formula  space group  system  functional  remark  result
Y3Si6N11  P4bm  -  DFT-r2SCAN  signs depend on the cell's orientation  electrons' part of the Pockels coefficient (r13) -0.60 pm/V; electrons' part of the Pockels coefficient (r33) 0.32 pm/V; electrons' part of the Pockels coefficient (r51) -0.62 pm/V
ZnBeSe2  Cm  electrons  r2SCAN + SOC  -  highest power factor over relaxation time (300 K) 10 ×10¹⁰ W/(m K² s); highest power factor over relaxation time (600 K) 30 ×10¹⁰ W/(m K² s); highest power factor over relaxation time (900 K) 58 ×10¹⁰ W/(m K² s)